Simulation summary

We ran r2SCAN on an O atom (bonded to 1 In and 2 Ga; 2.88 Å from the defect) at an O vacancy (charge +2; the missing O was bonded to 3 In and 1 Ga; nearest metals Ga at 2.2 Å, In at 2.2 Å, In at 2.3 Å, In at 2.6 Å and Ga at 3.4 Å) in InGaZnO₄ with an amorphous structure (remark: not checked against measurements; a learned potential made the glass; without the cell's charged background, about 0.2 eV higher per unit of positive charge; with the core hole its sign may differ) and found that its initial-state O 1s binding-energy shift (relative to its element's mean in the defect-free film) is 0.73 eV and its initial-state O 1s binding-energy shift (relative to the same atom without the defect) is 0.43 eV.